Simulation summary

| Compound | Space group | Functional | Result |
|---|---|---|---|
| orthorhombic Y2Se2S | Immm | r2SCAN+rVV10 | absolute value of the nuclear quadrupole coupling constant of sulfur 5.28 MHz; highest pure quadrupole resonance frequency of sulfur 2.82 MHz |
| tetragonal Ca2Pd3AuGa4 | P-4m2 | r2SCAN meta-GGA | 4d orbital population per Pd atom (occupied states) 9.3; Pd 4d-band center vs. E_F (occupied states) -3.47 eV; 5d orbital population per Au atom (occupied states) 9.6; Au 5d-band center vs. E_F (occupied states) -5.27 eV; 4s orbital population per Ga atom (occupied states) 1.3; Ga 4s-band center vs. E_F (occupied states) -6.56 eV |
| orthorhombic TaMnGe | Pnma | r2SCAN meta-GGA | size of the spin moment per tantalum atom with spin-orbit interaction included 0.21 μB; size of the spin moment per manganese atom with spin-orbit interaction included 2.49 μB; total m_s (with SOC) 2.16 μB per formula unit |
| triclinic C22H36N4O8 | P-1 | r2SCAN+rVV10 | calculated direct band gap 4.09 eV |